DD-RSH-CAM gives Fe on Mo's site in 2H-MoSe2 in P63/mmc a nearest-neighbour Fe–Se distance, charge state -4 of 2.51 Å and an iron displacement from the lattice site in the -4 charge state of 0.03 Å.